Ru8SiGe3 in Pm / PET-OMat-S (machine-learned potential) / bulk modulus 235 GPa
cubic pyrochlore calcium pyroniobate, Rh_Nb defect, 1 in 8 / r2SCAN / net spin moment of the cell 2 μB / largest spin moment on one atom 0.829 μB